rock-salt magnesium monoxide, vacancy–vacancy complex (v(Mg)–v(Mg)), charge -2, spin 1, about D2h symmetry, nucleus: Mg with 6 O at 2.01 to 2.16 Å, 2.04 Å from the atom with the most spin, mean of 4 alike; r2SCAN on HSE06 geometries (remark: the isotropic part lacks core polarization); ²⁵Mg isotropic hyperfine coupling constant 1.45 MHz; axial component b of the ²⁵Mg hyperfine tensor (A∥ = A_iso + 2b) -0.32 MHz